compound	system	method	remark	reactive adsorption energy from the gas (negative if exothermic) [eV]
HCl on clean amorphous InGaZnO4	coverage 0.86 per nm², reacted: split into Cl (on Zn) and H (on O), 1 Cl-H bond opened	RPBE-D3//r²SCAN+rVV10	not checked against measurements; one small patch, and a learned potential made the glass; other products may be lower	-2.18